Calculated properties

According to r2SCAN+rVV10, amorphous zirconium niobium bismuth oxide (Nb/(Zr+Nb+Bi) = 0.29, Bi/(Zr+Nb+Bi) = 0.21) (remark: a learned potential made the glass) has a density of 6.026 g/cm³, a Young's modulus of 98.2 GPa, a mean coordination of the cations of 6.17, a mean bond length of 2.133 Å and a formation energy of -3.01 eV/atom. According to r2SCAN+rVV10, amorphous Zr41Ti34Hf25 oxide (remark: a learned potential made the glass) has a density of 6.057 g/cm³, a Young's modulus of 136 GPa, a mean coordination of the cations of 6.32, a mean bond length of 2.073 Å and a formation energy of -3.56 eV/atom. At the r2SCAN+rVV10 level, a-Te-As-Ge (33 at.% As and 30 at.% Ge, balance Te) (remark: a learned potential made the glass) shows a density of 5.297 g/cm³, a Young's modulus of 27.9 GPa, a mean coordination of 2.94, a mean bond length of 2.588 Å and a formation energy of 0.0859 eV/atom. At the r2SCAN+rVV10 level, amorphous tantalum bismuth titanium niobium oxide (Bi/(Ta+Bi+Ti+Nb) = 0.3, Ti/(Ta+Bi+Ti+Nb) = 0.12, Nb/(Ta+Bi+Ti+Nb) = 0.08) (remark: a learned potential made the glass) shows a density of 7.373 g/cm³, a Young's modulus of 69.2 GPa, a mean coordination of the cations of 5.74, a mean bond length of 2.076 Å and a formation energy of -2.65 eV/atom. According to r²SCAN, Co-Ti-Ta-Fe metallic glass (14 at.% Ti, 12 at.% Ta and 11 at.% Fe, balance Co) (remark: a learned potential made the glass) has a density of 9.531 g/cm³, a mean bond length of 2.620 Å and a formation energy of -0.0169 eV/atom. According to r2SCAN+rVV10, amorphous titanium niobium bismuth oxide (Nb/(Ti+Nb+Bi) = 0.24, Bi/(Ti+Nb+Bi) = 0.18) (remark: a learned potential made the glass) has a density of 5.254 g/cm³, a Young's modulus of 101 GPa, a mean coordination of the cations of 5.85, a mean bond length of 2.036 Å and a formation energy of -2.90 eV/atom. According to a learned potential, amorphous silicon aluminum oxide (Si₀.₈₆Al₀.₁₄O₁.₉₃) has a density of 2.229 g/cm³, a number density of 66.89 atoms/nm³ and a mean coordination of the cations of 4.002. According to r2SCAN+rVV10, a-SiAlON (25.2 at.% Si, 11.3 at.% Al, 55.9 at.% O and 7.6 at.% N) (remark: a learned potential made the glass) has a density of 2.501 g/cm³, a Young's modulus of 88.7 GPa, a mean coordination of the cations of 4.02, a mean bond length of 1.683 Å and a formation energy of -2.72 eV/atom. At the r²SCAN level, Co-B-Cr metallic glass (20 at.% B and 5 at.% Cr, balance Co) (remark: a learned potential made the glass) shows a density of 8.222 g/cm³, a mean coordination of 12.2, a mean bond length of 2.411 Å and a formation energy of 0.0580 eV/atom. At the r2SCAN+rVV10 level, a-SiAlON (26.5 at.% Si, 13.6 at.% Al, 32.9 at.% O and 27 at.% N) (remark: a learned potential made the glass) shows a density of 2.910 g/cm³, a Young's modulus of 171 GPa, a mean coordination of the cations of 4.09, a mean bond length of 1.741 Å and a formation energy of -2.11 eV/atom. At the r2SCAN+rVV10 level, amorphous bismuth niobium oxide (Nb/(Bi+Nb) = 0.34) (remark: a learned potential made the glass) shows a density of 7.197 g/cm³, a Young's modulus of 51.6 GPa, a mean coordination of the cations of 5.58, a mean bond length of 2.205 Å and a formation energy of -1.99 eV/atom. According to r2SCAN+rVV10, amorphous Sb16Se50Te34 (remark: a learned potential made the glass) has a density of 5.251 g/cm³, a Young's modulus of 16.9 GPa, a mean bond length of 2.651 Å and a formation energy of -0.00237 eV/atom. At the r2SCAN+rVV10 level, amorphous silicon yttrium phosphorus oxide (Y/(Si+Y+P) = 0.17, P/(Si+Y+P) = 0.14) (remark: a learned potential made the glass) shows a density of 2.768 g/cm³, a Young's modulus of 68.6 GPa, a mean coordination of the cations of 4.32, a mean bond length of 1.764 Å and a formation energy of -3.02 eV/atom. At the r2SCAN+rVV10 level, amorphous Ge25Te40Se35 (remark: a learned potential made the glass) shows a density of 4.871 g/cm³, a Young's modulus of 17.5 GPa, a mean coordination of 2.53, a mean bond length of 2.530 Å and a formation energy of -0.0665 eV/atom. At the a learned potential level, amorphous aluminum strontium tantalum silicon oxide (Sr/(Al+Sr+Ta+Si) = 0.31, Ta/(Al+Sr+Ta+Si) = 0.2, Si/(Al+Sr+Ta+Si) = 0.14) shows a density of 4.517 g/cm³, a number density of 69.34 atoms/nm³ and a mean coordination of the cations of 5.372. At the r2SCAN+rVV10 level, amorphous Si69Al31 oxynitride with 65% N (remark: a learned potential made the glass) shows a density of 2.994 g/cm³, a Young's modulus of 196 GPa, a mean coordination of the cations of 4.11, a mean bond length of 1.762 Å and a formation energy of -1.75 eV/atom. At the r2SCAN+rVV10 level, amorphous boron silicon calcium oxide (Si/(B+Si+Ca) = 0.32, Ca/(B+Si+Ca) = 0.31) (remark: a learned potential made the glass) shows a density of 2.561 g/cm³, a Young's modulus of 63.4 GPa, a mean coordination of the cations of 4.40, a mean bond length of 1.904 Å and a formation energy of -2.96 eV/atom. At the r2SCAN+rVV10 level, a-HfScAlON (20.8 at.% Hf, 14.6 at.% Sc, 6.2 at.% Al, 29.2 at.% O and 29.2 at.% N) (remark: a learned potential made the glass) shows a density of 7.099 g/cm³, a Young's modulus of 155 GPa, a mean coordination of the cations of 5.37, a mean bond length of 2.100 Å and a formation energy of -2.65 eV/atom. At the a learned potential level, a-Al-Sc-O (cation ratio Al:Sc = 74:26) shows a density of 3.197 g/cm³, a number density of 86.49 atoms/nm³ and a mean coordination of the cations of 4.848. At the r²SCAN level, Fe-Co-B-P metallic glass (22 at.% Co, 5 at.% B and 5 at.% P, balance Fe) (remark: a learned potential made the glass) shows a density of 7.660 g/cm³, a mean coordination of 12.5, a mean bond length of 2.542 Å and a formation energy of 0.0270 eV/atom. At the r2SCAN+rVV10 level, a-Ge-Te-Sb-Sn (35 at.% Te, 10 at.% Sb and 5 at.% Sn, balance Ge) (remark: a learned potential made the glass) shows a density of 5.633 g/cm³, a Young's modulus of 38.1 GPa, a mean coordination of 3.24, a mean bond length of 2.670 Å and a formation energy of 0.0731 eV/atom. According to r2SCAN+rVV10, a-Se-Sb-Ge-S (34 at.% Sb, 5 at.% Ge and 5 at.% S, balance Se) (remark: a learned potential made the glass) has a density of 4.972 g/cm³, a Young's modulus of 18.2 GPa, a mean coordination of 2.51, a mean bond length of 2.585 Å and a formation energy of -0.204 eV/atom. At the r²SCAN level, Fe-B-C metallic glass (18 at.% B and 5 at.% C, balance Fe) (remark: a learned potential made the glass) shows a density of 7.281 g/cm³, a mean coordination of 12.0, a mean bond length of 2.459 Å and a formation energy of 0.0664 eV/atom. According to r2SCAN+rVV10, amorphous bismuth lead oxide (Pb/(Bi+Pb) = 0.44) (remark: a learned potential made the glass) has a density of 8.029 g/cm³, a Young's modulus of 29.3 GPa, a mean coordination of the cations of 4.40, a mean bond length of 2.277 Å and a formation energy of -1.22 eV/atom. At the r2SCAN+rVV10 level, a-Sb-S-Te (38 at.% S and 22 at.% Te, balance Sb) (remark: a learned potential made the glass) shows a density of 4.858 g/cm³, a Young's modulus of 20.2 GPa, a mean coordination of 2.53, a mean bond length of 2.647 Å and a formation energy of -0.130 eV/atom. At the r2SCAN+rVV10 level, amorphous Sn78In17Si5 oxide (remark: a learned potential made the glass) shows a density of 6.403 g/cm³, a Young's modulus of 123 GPa, a mean coordination of the cations of 5.74, a mean bond length of 2.067 Å and a formation energy of -1.80 eV/atom. At the r2SCAN+rVV10 level, amorphous lanthanum zirconium oxide (Zr/(La+Zr) = 0.46) (remark: a learned potential made the glass) shows a density of 5.904 g/cm³, a Young's modulus of 102 GPa, a mean coordination of the cations of 6.58, a mean bond length of 2.328 Å and a formation energy of -3.72 eV/atom. At the r2SCAN+rVV10 level, amorphous silicon yttrium aluminum oxide (Y/(Si+Y+Al) = 0.38, Al/(Si+Y+Al) = 0.12) (remark: a learned potential made the glass) shows a density of 3.656 g/cm³, a Young's modulus of 89.8 GPa, a mean coordination of the cations of 5.09, a mean bond length of 1.997 Å and a formation energy of -3.35 eV/atom. At the r2SCAN+rVV10 level, a-SiON (40.7 at.% Si, 14.8 at.% O and 44.4 at.% N) (remark: a learned potential made the glass) shows a density of 2.911 g/cm³, a Young's modulus of 212 GPa, a mean coordination of the cations of 3.99, a mean bond length of 1.720 Å and a formation energy of -1.45 eV/atom. According to r2SCAN+rVV10, amorphous zinc tungsten germanium oxide (W/(Zn+W+Ge) = 0.19, Ge/(Zn+W+Ge) = 0.12) (remark: a learned potential made the glass) has a density of 5.825 g/cm³, a Young's modulus of 70.8 GPa, a mean coordination of the cations of 4.46, a mean bond length of 1.931 Å and a formation energy of -1.82 eV/atom. According to r2SCAN+rVV10, amorphous Nb57Ti37Ta6 oxide (remark: a learned potential made the glass) has a density of 4.563 g/cm³, a Young's modulus of 99.9 GPa, a mean coordination of the cations of 5.70, a mean bond length of 1.956 Å and a formation energy of -3.01 eV/atom. At the r2SCAN+rVV10 level, amorphous silicon aluminum yttrium oxide (Al/(Si+Al+Y) = 0.24, Y/(Si+Al+Y) = 0.24) (remark: a learned potential made the glass) shows a density of 3.252 g/cm³, a Young's modulus of 86.1 GPa, a mean coordination of the cations of 4.66, a mean bond length of 1.890 Å and a formation energy of -3.23 eV/atom.